the reaction BH3* + Cl* → BH2* + HCl* on Mo(110) precovered with 5.3 Cl per nm², 1.12 nm² cell; RPBE//rev-vdW-DF2 (remark: the layer rearranges into a higher form than its reference, and a lower one may exist; an adsorbed state may be short-lived); reverse barrier referenced to the products adsorbed separately 0.47 eV